[PBEsol ΔSCF on r²SCAN+rVV10 geometries] amorphous SiO2 with 4.1 F atoms/nm², C atom (bonded to 2 H, C and Si) of intact adsorbed (3-aminopropyl)triethoxysilane, θ = 0.69 nm⁻² (remark: its lab check passed, but had no case like this; one small patch, and a learned potential made the glass; the surface is metastable, as it has a lower form): C 1s binding energy (referenced to the vacuum level of the adsorbate-free surface, calibrated to one measured line) = 289.90 eV
[HSE06 ΔSCF on r²SCAN+rVV10 geometries] amorphous HfO2 with 6.7 F atoms/nm², C atom (bonded to 2 H, O and C) of intact adsorbed EtOH, θ = 0.84 nm⁻² (remark: its lab check passed, but had no case like this; one small patch, and a learned potential made the glass; the surface is metastable, as it has a lower form; a bond of the surface opens): C 1s binding energy (referenced to the vacuum level of the adsorbate-free surface, calibrated to one measured line) = 292.64 eV
[PBEsol ΔSCF on r²SCAN+rVV10 geometries] Ru(0001) slab with H adatoms in threefold fcc sites at full monolayer coverage, C atom (in C16H40N4Ta, which has no bond to the surface; bonded to N and 3 C) of reacted Ta(NtBu)(NEt2)3 (turned into C16H40N4Ta (with H from the slab, with no bond to the surface)), θ = 0.63 nm⁻² (remark: its lab check passed, but had no case like this; other products may be lower; the hole is probably overscreened in this small cell; a charge-transfer final state, so the main line may lie higher): C 1s binding energy (referenced to the Fermi level, calibrated to one measured line) = 287.54 eV
[PBEsol ΔSCF on r²SCAN+rVV10 geometries] ZrO2(-111) (monoclinic, hydroxylated, bridging OH at 4.5 nm⁻²), C atom (bonded to 3 H and N; one of 8 alike) of intact adsorbed Sn(NMe2)4, θ = 0.75 nm⁻² (remark: its lab check passed, but had no case like this; a bond of the surface opens): C 1s binding energy (referenced to the vacuum level of the adsorbate-free surface, calibrated to one measured line) = 289.73 eV